r²SCAN run on OsAl (space group Pm-3m), La migration by the vacancy mechanism, on Al's site, paired with a vacancy of Al (remark: in the lowest pair an atom of Os has filled the Al vacancy and left its own site empty) finished: net atomic charge of La from Bader analysis, lowest-energy state = 0.87 e, La magnetic moment in the lowest-energy configuration = 0 μB, relaxation volume in the lowest-energy state = 11.3 Å³, closest La-Os contact in the lowest-energy structure = 2.59 Å, closest La-Al contact in the lowest-energy structure = 2.95 Å
r²SCAN run on NbB2 (space group No. 191), vacancy-assisted La migration, substituting for Nb, as a complex with a vacant Nb site finished: net Bader charge of the La atom in the transition state = 1.23 e, m_La at the TS = 0 μB, V_rel (saddle point) = 16.4 Å³, minimum La-B distance at the transition state = 2.52 Å, minimum La-Nb distance at the transition state = 3.09 Å
r²SCAN run on rhombohedral LaAlO3 (space group R-3c), F on O's site next to interstitial H, charge 0 finished: La Bader charge (one atom, 4.9 Å from the defect center) = 2.14 e, O Bader charge (one atom, 5.3 Å from the defect center) = -1.54 e
r²SCAN run on IrSi (space group Pnma), La migration by the vacancy mechanism, on Si's site, paired with a vacancy of Si, axes b < a < c (remark: in the lowest pair an atom of Ir has filled the Si vacancy and left its own site empty) finished: net atomic charge of La from Bader analysis, lowest-energy state = 1.52 e, La magnetic moment in the lowest-energy configuration = 0 μB, relaxation volume in the lowest-energy state = 8.8 Å³, closest La-Ir contact in the lowest-energy structure = 2.73 Å, closest La-Si contact in the lowest-energy structure = 3.11 Å
r²SCAN run on substitutional La on the Ta site in amorphous Ta50C25N25, site-averaged (remark: a learned potential made the glass) finished: q_Bader(La) = 1.36 e, La Bader volume = 17.5 Å³, magnetic moment per La atom = 0 μB, shortest interatomic distance from La = 2.36 Å
r²SCAN run on an extra La atom in borosilicate glass with four B to 15 Si, charge +3, mean over cells' lowest sites (remark: the glass is a bond-switching model) finished: q_Bader(La) = 2.36 e, total magnetic moment = 0.0 μB
r²SCAN run on CoSi2 (space group No. 225), vacancy-assisted La migration, substituting for Si, as a complex with a vacant Si site (remark: a structure wasn't relaxed in its final electronic state) finished: net Bader charge of the La atom in the transition state = 1.27 e, m_La at the TS = 0 μB, V_rel (saddle point) = 13.8 Å³, minimum La-Co distance at the transition state = 2.68 Å, minimum La-Si distance at the transition state = 2.78 Å